DFT results

We ran r²SCAN+D4 on antimonyl bromide [Pnma] and found that its crystallographic density Dx is 4.80 g/cm^3 and its energy relative to the most stable decomposition products is 26 meV atom⁻¹.
When TiTa2C2 [R-3m] is calculated with phonons alone in PBEsol, at 300 K, the 300 K mean free path of conduction electrons is 16.1 nm.
We ran r²SCAN on Sn3BrF5 [P21/c] and found that its total magnetic moment per atom is 0.0 μB per atom.
When Ca2TiO4 [Pmc21] is calculated with r²SCAN, the crystallographic density Dx is 3.66 g/cm^3, the energy relative to the most stable decomposition products is 43 meV atom⁻¹ and the cohesive energy is 6.23 eV per atom.
We ran r²SCAN on BaB2C6 [Fmm2] and found that its enthalpy of formation is -0.2 eV per atom.
When ordered TlI0.25Cl0.75 [Im-3m] is calculated with r²SCAN+rVV10 (remark: without LO-TO splitting), the highest optical phonon frequency at Γ is 92 1/cm.
We ran r²SCAN+rVV10 on CuIn5S8 [F-43m] and found that its static dielectric constant is 13.
When SrSn2Se4 [Ama2] is calculated with r²SCAN, the total magnetic moment per atom is 0.0 μB per atom.
We ran r²SCAN on Sr2TiNbO6 [I4/m] and found that its enthalpy of formation is -3.3 eV per atom.
When TaNbS2Cl2 [P3m1] is calculated with vdW-DF-cx, the crystallographic density Dx is 5.94 g/cm^3 and the energy relative to the most stable decomposition products is 32 meV atom⁻¹.
When Nb3Ru [Fm-3m] is calculated with r²SCAN, the cell volume per atom is 17 A^3/atom.
We ran r²SCAN+rVV10 on NbSbS2 [P63/mmc] and found that its crystallographic density Dx is 5.58 g/cm^3, its energy relative to the most stable decomposition products is 22 meV atom⁻¹, its cohesive energy is 4.85 eV per atom and its D(EF) is 0.17 per eV per atom.
When Th4GeAs3 [Pm-3m] is calculated with PBEsol, the crystallographic density Dx is 9.60 g/cm^3 and the D(EF) is 0.54 per eV per atom.
When ZnHfN2 [R-3m] is calculated with r²SCAN+rVV10, the cell volume per atom is 14 A^3/atom.
When potassium tin trichloride [R3c] is calculated with r²SCAN+rVV10, the lowest Γ-point optical vibrational wavenumber is 47 1/cm, the highest zone-centre phonon wavenumber with the longitudinal-optical (LO) correction is 269 1/cm and the mean wavenumber of the polar vibrational modes is 106 1/cm.
We ran r²SCAN, from the Fermi surface on Ca2GeSi [Amm2] and found that its ⟨ωp⟩ is 2.75 eV.